Calculated properties

Crystal  Symmetry  Case  Method  Magnetic moment per atom [μB/atom]
MnCo7  P4/mmm  +2% biaxial strain in the (110) plane, other dimensions held  GGA-PBE  1.95
BaSrLaRuO6  R3  -3% biaxial strain in the (0001) plane  HSE06@PBE  0.30